First-principles data

DFT-PBEsol predicts that Ni8GeSi7 [Pm] (-3% biaxial strain in the (100) plane) has a density of states within about 0.4 eV of the Fermi level of 0.270 states/eV per atom, an energy relative to the unstrained cell of 19.40 meV/atom and a mean in-plane stress, positive in tension of -8.578 GPa.
DFT-PBEsol predicts that LaRu₃GeSi [P-6c2] has a density of states within about 0.4 eV of the Fermi level of 0.804 states/eV per atom.
optB86b-vdW gives Ge₁₁C [P3m1] (+1.6% biaxial strain parallel to (0001)) a density of states within about 0.4 eV of the Fermi level of 0.094 states/eV per atom.
AM05 gives ZrMo₃N₄ [P-3m1] a density of states within about 0.4 eV of the Fermi level of 0.403 states/eV per atom.
rVV10 gives MoSn₄S₁₀ [P-3m1] (under 6 GPa pressure) (remark: doubtful: the average over energy may be far from the value at the Fermi level itself, and can even change the other way) a density of states within about 0.4 eV of the Fermi level of 0.193 states/eV per atom.
DFT (LDA) gives NbPt₃S₆Se₂ [P2/m] (under 4 GPa pressure) (remark: doubtful) a density of states within about 0.4 eV of the Fermi level of 0.376 states/eV per atom.
AM05 predicts that CuMn₂S₄ [Fd-3m] (under 1.5 GPa pressure) has a density of states within about 0.4 eV of the Fermi level of 0.644 states/eV per atom, a spin polarisation near the Fermi level of -16.93 % and a largest spin moment on one atom of 2.821 μB.
DFT-PBEsol predicts that VSi [Pnma] has a density of states within about 0.4 eV of the Fermi level of 0.908 states/eV per atom.
rSCAN predicts that NbWAl₁₀ [R-3] (uniaxial strain ∥ [0001]: -1%) has a density of states within about 0.4 eV of the Fermi level of 0.190 states/eV per atom.
DFT-PBE gives HfZrTi₂Si₈ [Amm2] ((001)-plane biaxial strain: +2%, cell clamped out of plane) a density of states within about 0.4 eV of the Fermi level of 0.298 states/eV per atom.
DFT-PBE predicts that CrSi [P6₃/mmc] (spin-paired calculation) has a density of states within about 0.4 eV of the Fermi level of 1.126 states/eV per atom and an energy relative to the ferromagnetic start of 54.55 meV per Cr atom.
DFT-r2SCAN gives NbTi₃O₈ [P2/m] ((010)-plane biaxial strain: +2%, cell clamped out of plane) (remark: doubtful) a density of states within about 0.4 eV of the Fermi level of 0.323 states/eV per atom.